Calculated properties

Compound  Symmetry  Functional  Result
Nb3SiS6  P6322  DFT (r2SCAN)  principal EFG component Vzz at the Si site 0.32 ×10²¹ V/m²; ηQ(Si) 0.00; principal EFG component Vzz at the S site 6.10 ×10²¹ V/m²; ηQ(S) 0.01; modulus of the sulfur nuclear quadrupole coupling e²Qq/h 10.2 MHz; maximum sulfur nuclear quadrupole resonance (NQR) frequency 5.12 MHz
Y-Zr-Zn compound YZr3Zn4  R-3m  DFT (r2SCAN)  interband contribution to ε2 at 0.5 eV 39; interband contribution to ε2 at 0.75 eV 30; interband contribution to ε2 at 1 eV 24; interband contribution to ε2 at 1.25 eV 25; interband contribution to ε2 at 1.5 eV 27; interband contribution to ε2 at 2 eV 23
stannite HgCu2GeTe4  -  r2SCAN+rVV10  perceptual lightness L* 65; CIELAB red-green coordinate a* 2; CIE 1976 b* coordinate -3; chroma C* 4
rubidium gold hydride (RbAuH3)  I4/mmm  DFT (r2SCAN)  mh (∥ ab) 0.31 m_e; hole effective mass along the c axis 3.2 m_e